Ag4VO4 [I-4]
functional: r²SCAN+rVV10, from the optical spectrum
plasma energy of the free electrons: 1.94 eV

scandium indium tin carbide Sc2In6SnC [No. 166]
functional: r²SCAN, from the optical spectrum
plasma energy of the free electrons: 5.46 eV

C14 zirconium dialuminide [No. 194]
functional: r²SCAN, from the optical spectrum
plasma energy of the free electrons: 2.26 eV

LiPt3B [P-62m]
functional: r²SCAN, from the optical spectrum
plasma energy of the free electrons: 5.24 eV

calcium palladium germanide CaPd2Ge2 [No. 139]
functional: r²SCAN, from the optical spectrum
plasma energy of the free electrons: 5.48 eV

BaNiSn3 [I4mm]
functional: r²SCAN, from the optical spectrum
plasma energy of the free electrons: 4.17 eV

Pd2HgTl intermetallic [No. 225], wavelength: 633, thickness: 10
functional: PBEsol, from the optical spectrum
plasma energy of the free electrons: 7.17 eV

calcium iridium germanide Ca2Ir2Ge [No. 71]
functional: r²SCAN+rVV10, from the optical spectrum
plasma energy of the free electrons: 4.43 eV

magnesium indium telluride MgIn2Te3 [No. 139]
functional: r²SCAN+rVV10, from the optical spectrum
plasma energy of the free electrons: 5.13 eV

SrPd2Bi2 intermetallic [No. 11]
functional: r²SCAN+rVV10, from the optical spectrum
plasma energy of the free electrons: 3.98 eV

lithium magnesium platinum germanide Li3MgPt2Ge2 [No. 160]
functional: r²SCAN, from the optical spectrum
plasma energy of the free electrons: 6.92 eV

Y2Zn17 [R-3m]
functional: r²SCAN, from the optical spectrum
plasma energy of the free electrons: 4.46 eV